Simulation summary

## diamond (C), substitutional Tc dopant, charge 0, spin 1/2, about D2d symmetry, nucleus: C with 4 C at 1.51 to 1.56 Å, 2.57 Å from the atom with the most spin, mean of 4 alike
DD-PBE0 on HSE06 geometries results
isotropic HFCC for ¹³C: 38.4 MHz
axial component b of the carbon-13 hyperfine tensor (A∥ = a + 2b): 2.98 MHz
Voronoi atomic spin population ρ: 0.023 electrons

## 4H-SiC (P63mc), As on Si's site next to Mg on Si's site, 4H polytype, charge +1, spin 1, on the hexagonal site of Si and the quasi-cubic site of Si, about Cs symmetry, nucleus: C with 3 Si at 1.84 to 1.85 Å and 1 Mg at 2.11 Å, 3.49 Å from the atom with the most spin, mean of 2 alike
DD-PBE0 on HSE06 geometries results
isotropic HFCC for ¹³C: 13.7 MHz
axial component b of the carbon-13 hyperfine tensor (A∥ = a + 2b): 16.4 MHz
Voronoi atomic spin population ρ: 0.351 electrons